Computed values

formula  space group  theory  remark  formation energy [eV per atom]
CuSTeY  R-3m  PET-OMat-S (machine-learned potential)  -  -1.13
PoSe<sub>2</sub>  C2/m  r²SCAN+D3(BJ)  -  -0.06
Sc6SnGeS4  C2/m  HSE06  doubtful: it includes the strain energy of another functional's geometry  -1.58
Ag4Sn  C2/m  rSCAN  doubtful: it includes the strain energy of another functional's geometry  0.02